| compound | symmetry | functional | result |
|---|---|---|---|
| Tl₂CaTa₂O₇ | C2/m, #12 | r2SCAN+rVV10 | bulk modulus 91 GPa |
| Cr₂VO₃(OH)₃ | P2₁2₁2₁, #19 | r2SCAN+U+rVV10 | density 4.44 g/cm³; energy above competing phases -1 meV/atom |